DFT results

formula	system	method	remark	result
adsorbate-free (111) surface of CoSi2 with Si/Co/Si as its top three atomic layers	surface Co atom (bonded to 6 Si, and to C and Al of the adsorbate; level with the adsorbate-free surface's top heavy atom) beside intact adsorbed AlEt3, coverage 0.91 per nm²	RPBE ΔSCF on r2SCAN+rVV10 geometries	its lab check passed, but had no case like this; at best metastable, as a reacted form is lower	core-level Co 2p3/2 binding-energy shift (relative to the substrate's own line) -0.11 eV
bare Co(0001) surface	surface Co atom (bonded to 9 Co, and to 2 Si of the adsorbate; 0.1 Å above the adsorbate-free surface's top heavy atom) beside reacted Si2H6 (split into H4Si2 (on Co) and 2 × H (on Co)), coverage 1.19 per nm²	r2SCAN ΔSCF on r2SCAN+rVV10 geometries	its lab check passed, but had no case like this; other products may be lower; about the mean of a spin-split line	core-level Co 2p3/2 binding-energy shift (relative to the substrate's own line) 0.06 eV; initial-state part of the Co 2p3/2 shift (relative to the substrate's own line) -0.03 eV; final-state (screening) part of the Co 2p3/2 shift (relative to the substrate's own line) 0.09 eV